Calculations on CsLiHg2S3 (P2221) with r²SCAN yield a formation enthalpy of -0.8 eV per atom.
Calculations on Mo₉P (P4/m) with PBE yield a formation enthalpy of 0.0 eV per atom.
Calculations on W₂CoKO₈ (P3̄m1) with r²SCAN yield a formation enthalpy of -2.1 eV per atom.
Calculations on MoK₂Cl₄ (P4/mmm) with r²SCAN yield a formation enthalpy of -1.7 eV per atom.
With r2SCAN+rVV10, we obtain for LiYbAs (P-62m) a formation enthalpy of -1.2 eV per atom.
With r2SCAN+U, we obtain for AuFeF₆ (P1̄) a formation enthalpy of -1.8 eV per atom.
With r²SCAN, we obtain for CoMo₂P₂ (Pnma) a formation enthalpy of -0.4 eV per atom.
Calculations on FeSeO₄F (C2/c) with r²SCAN yield a formation enthalpy of -1.3 eV per atom.